{"formula": "IrCu5Al6", "sg": "Pmmm", "xc": "r²SCAN", "volume per atom [Å^3/atom]": 13.0}
{"formula": "Pt3Se4Te2", "case": "2D sheet, +1% in-plane biaxial strain", "xc": "AM05", "computed energy band gap [eV]": 0.00}
{"formula": "ordered Ga0.8Al0.2As", "sg": "Cm", "case": "+2% strain applied along the [010] axis", "xc": "GGA-PBE", "volume per atom [Å^3/atom]": 24.2}
{"formula": "Ba2CdGeO5", "sg": "Pmm2", "case": "at 12 GPa", "xc": "GGA-PBE", "volume per atom [Å^3/atom]": 15.3}
{"formula": "Mg3PdNi8", "sg": "P-4m2", "xc": "SevenNet-l3i5 (machine-learned potential)", "elastic stiffness constant C44 [GPa]": 68.39}
{"formula": "TiSiC2", "sg": "P3m1", "case": "P3m1 configuration, 12% heteroatomic pairs", "xc": "GGA-PBE", "energy difference ΔE with respect to the P3m1 arrangement having 25% dissimilar-atom pairs [meV/atom]": -27.86}
{"formula": "B1 cadmium(II) telluride", "xc": "r²SCAN", "density of states within about 0.2 eV of the Fermi energy [states/eV per atom]": 0.339, "average Fermi velocity [10⁵ m/s]": 5.102}
{"formula": "tulameenite (FePt2Cu)", "xc": "MACE-MPA-0 (machine-learned potential)", "remark": "not the ground state", "E_form [eV per atom]": -0.18}